At the PBEsol level, Zr2TiRuN4 [P21/m] shows a θ_D from elastic constants of 686.2 K.
According to HSE12, Mn_Mg in Mg2Sc6O [Fm-3m] (site fraction 1/8) has a cell spin magnetic moment of 0.629 μB and a highest spin moment of any atom of 4.470 μB.
At the HSE12s level, the (10-10) surface plane of V5Cr [P63/mmc] (8.5 Å thick layer) shows a density of electronic states g(E) within roughly 0.2 eV on either side of the Fermi level of 0.769 states/eV per atom.
At the MACE-MPA-0+D3(BJ) (machine-learned potential) level, the (110) surface plane of BaSrSi [F-43m] (13.6 Å thick layer) shows a γ_surf of 0.62 J m⁻².
According to r2SCAN+rVV10, Mg2Cd2S3Se [Cm] has a calculated widest band gap in the vicinity of the Fermi level of 2.261 eV and a calculated electronic gap between occupied and empty levels of 2.261 eV.
According to r²SCAN, Zr_W[0] (site 2 of 2) in Zr3W3N4 [C2] (vs. pure elements, 30 atoms/cell) has a ΔE_f of -2.92 eV.
At the LDA level, the (010) surface of Li3TaO4 [C2/m] (7.6 Å film) shows an ionization energy of 7.10 eV.
At the TM level, the (10-10) surface plane of WRh3 [P63/mmc] (14.1 Å thick layer) shows a work function φ of 4.90 eV.